Compound; System; Theory; d_TS(Hf–I) of the bond cleaved in the reaction [Å]; Lower bound on the imaginary frequency of the transition state [1/cm]; Zero-point energy of the transition state less that of the separated reactants [eV]
bare Co(0001); reaction HfI4 → HfI3* + I*, 0.84 nm² cell; r2SCAN+rVV10; 4.53; 42; 0.00